- rhombohedral Mg$_{5}$Ge (space group R32, no. 155), (10-10) face, 9.4 Å film: DFT-PBE work function 3.5 eV
- GeSb$_{2}$S$_{2}$Te$_{2}$, Sn-for-Sb substitution (site 1 of 2) in a sheet, 12.5% Sn: DFT (LDA) (remark: doubtful) work function 5.1 eV
- hexagonal AuAg$_{3}$ (space group P6$_{3}$/mmc, no. 194), (0001) face, 9.4 Å film: DFT-PBEsol work function 4.7 eV
- monoclinic Ni$_{3}$Sn$_{4}$ (space group C2/m, no. 12), (0 0 1) face, 5.1 Å film: DFT-PBE work function 4.3 eV
- Zr2AlC MAX phase (space group P63/mmc), (11-20) surface, 6.6 Å film: DFT-PBEsol work function 3.0 eV
- tetragonal BaFe$_{2}$PAs (space group I4mm, no. 107), (1 0 0) face, 5.8 Å film: DFT-PBE (remark: doubtful) work function 3.7 eV
- MoPt$_{2}$, (001) slab, about 12 Å thick, with Pd for the outermost Pt: DFT-PBEsol work function 5.2 eV
- orthorhombic AgCuAl$_{2}$ (space group Imm2, no. 44), (1 0 0) face, 7.3 Å film: DFT-PBE work function 4.2 eV
- monoclinic ordered W$_{0.5}$Mo$_{0.5}$InAs (space group C2/m, no. 12), (1 0 0) face, 9.3 Å film: RPBE work function 4.0 eV
- L12 MnNi$_{3}$ (space group Pm-3m, no. 221), (1 1 1) face, 4.1 Å film: DFT-PBE work function 4.7 eV
- RuIr (space group R-3m), (11-20) surface, 6.7 Å film: DFT-PBEsol work function 4.6 eV
- monoclinic FeTi$_{2}$S$_{4}$ (space group C2/m, no. 12), (0 0 1) face, 10.0 Å film: DFT (LDA) (remark: doubtful) work function 5.2 eV
- orthorhombic FeCoN (space group Pmn2$_{1}$, no. 31), (1 0 0) face, 4.2 Å film: DFT (LDA) work function 4.3 eV
- AuSn$_{4}$, (001) slab, about 10 Å thick, with Pb for the outermost Sn: DFT-r2SCAN work function 4.0 eV
- trigonal NiZnSn$_{2}$ (space group P-3m1, no. 164), (10-10) face, 14.7 Å film: DFT (LDA) work function 4.5 eV
- orthorhombic Co$_{3}$B (space group Pnma, no. 62), (0 0 1) face, 10.9 Å film: DFT-PBEsol work function 5.0 eV